* GeTe2 (I-42d): G₀W₀@r2SCAN (with r2SCAN's spin-orbit coupling added) calculated difference between the direct and fundamental band gaps (G0W0+SOC) 0.65 eV
* K2AgVSe4 (Fddd): G₀W₀@r2SCAN (with r2SCAN's spin-orbit coupling added) calculated difference between the direct and fundamental band gaps (G0W0+SOC) 0.08 eV
* La2Te2S (Pnma): G₀W₀@r2SCAN (with r2SCAN's spin-orbit coupling added) calculated difference between the direct and fundamental band gaps (G0W0+SOC) 0.00 eV
* InSbS3 (Pnma): G₀W₀@r2SCAN (with r2SCAN's spin-orbit coupling added) calculated difference between the direct and fundamental band gaps (G0W0+SOC) 0.18 eV
* Ag2InGaTe2Se2 (C2): G₀W₀@r2SCAN (with r2SCAN's spin-orbit coupling added) calculated difference between the direct and fundamental band gaps (G0W0+SOC) 0.00 eV
* chalcopyrite silver aluminum telluride: G₀W₀@r2SCAN (with r2SCAN's spin-orbit coupling added) calculated difference between the direct and fundamental band gaps (G0W0+SOC) 0.00 eV